- Ba$_{2}$IrPd$_{3}$Sb$_{4}$ in P-4m2, No. 115: r²SCAN DOS at the Fermi level (SOC included) 0.59 per eV per atom